Compound  Symmetry  System  lab value  Method  Result
Lu2FeCoC2  Pmmm, no. 47  -  -  GGA-PBEsol  theoretical density 9.76 g/cc; energy relative to competing phases 17 meV atom⁻¹; D(EF) 0.86 per eV per atom
NaCoMn2S4  Pmn21, no. 31  -  -  r²SCAN  theoretical density 3.08 g/cc; energy relative to competing phases 75 meV atom⁻¹; energy of cohesion 3.92 eV/atom
ordered GeTe0.25Se0.75  R3m, no. 160  -  -  r²SCAN+rVV10  theoretical density 5.56 g/cc; energy relative to competing phases 65 meV atom⁻¹; energy of cohesion 3.49 eV/atom
ordered Ta0.5Nb0.5Os4  C2, no. 5  -  -  a learned potential, at 300 K with vibrations, on a structure that the potential relaxed and DFT didn't  mean atomic volume at T = 300 K from a machine-learned force field with lattice vibrations 14.72 A^3/atom
TaW  Fd-3m, no. 227  -  -  r²SCAN  modulus of rigidity 75 GPa; modulus of elasticity in tension 206 GPa
NaZnAl2N3  Pbca  -  -  r²SCAN  E_f -0.96 eV/atom
Sc2In2N3  R-3m, no. 166  -  -  r²SCAN  volume per atom 13.6 A^3/atom
V2MoO5  P-1, no. 2  -  -  r²SCAN+U  total magnetic moment per atom 0.38 μB per atom
CoMn2S3  Cm, no. 8  -  -  r²SCAN+rVV10  E_f -0.87 eV/atom
V2MoSe6  P63/mmc, no. 194  -  -  r²SCAN+rVV10  calculated band gap 0.15 eV
MnSc2HfSe6  Fdd2  -  -  r²SCAN+rVV10  calculated band gap 0.98 eV
MnSiO3 clinopyroxene  -  -  MnSiO3 (P-1): formation enthalpy -302.5 kcal/mol (298 K, crystalline)  r²SCAN+U  E_f -2.71 eV/atom
CrTh2N4  I4/mmm, no. 139  (110) facet, no spin  -  GGA-PBEsol  electron work function 3.48 eV
LiCuMgSiS4  I-4, no. 82  -  -  r²SCAN  bulk elastic modulus 60 GPa
ordered FeAs0.5P0.5  P21/m, no. 11  (10-1) facet  -  GGA-PBEsol  surface energy γ 1.80 J/m^2
AgTiVO5  C2/m  -  -  r²SCAN  calculated band gap 1.26 eV
GeRu2O6  P-421m, no. 113  -  -  r²SCAN  volume per atom 10.1 A^3/atom
V2Mo3S10  Cmcm, no. 63  -  -  r²SCAN+rVV10  theoretical density 4.43 g/cc; energy of cohesion 4.91 eV/atom; D(EF) 0.15 per eV per atom
Mn2Rh2C  P4/mmm, no. 123  -  -  r²SCAN  E_f -0.18 eV/atom
Mg2SiO4  P-421m, no. 113  -  -  r²SCAN  total magnetic moment per atom 0.00 μB per atom
Ti4Ta7Mn  P4/mmm, no. 123  -  -  r²SCAN  theoretical density 12.03 g/cc; energy relative to competing phases 83 meV atom⁻¹; energy of cohesion 6.42 eV/atom; D(EF) 1.35 per eV per atom
LaPdGe  Pnma, no. 62  -  -  r²SCAN  volume per atom 22.1 A^3/atom
Sr3AuPO2  Pmm2  -  -  r²SCAN  volume per atom 21.8 A^3/atom
SrCu2O2  I41/amd, no. 141  -  -  r²SCAN  volume per atom 14.6 A^3/atom
Sn3NbTe5  P-1, no. 2  -  -  r²SCAN+rVV10  volume per atom 30.3 A^3/atom
hexagonal antiperovskite Ba3SbN  -  -  -  r²SCAN  theoretical density 5.46 g/cc; energy relative to competing phases -123 meV atom⁻¹; energy of cohesion 3.78 eV/atom
Bi2CrSbS6  R-3m, no. 166  -  -  r²SCAN+rVV10  volume per atom 22.3 A^3/atom
Fr3(TeO3)At  P3, no. 143  (02-21) facet  -  r²SCAN  surface energy γ 0.14 J/m^2
MnSeO3  Pnma, no. 62  -  -  r²SCAN+U  theoretical density 4.87 g/cc; energy relative to competing phases 10 meV atom⁻¹
Mn3Zn2Ge5  Cmcm, no. 63  -  -  r²SCAN  theoretical density 6.27 g/cc; energy relative to competing phases 84 meV atom⁻¹; energy of cohesion 3.22 eV/atom; D(EF) 0.38 per eV per atom
Ca5Zr3Ge6SiTeO28  Pm, no. 6  -  -  DD-r²SCANH with spin-orbit coupling  calculated band gap 5.65 eV
Sr4Bi6O19  I23  -  -  r²SCAN+rVV10  theoretical density 7.10 g/cc; energy relative to competing phases 72 meV atom⁻¹; energy of cohesion 4.31 eV/atom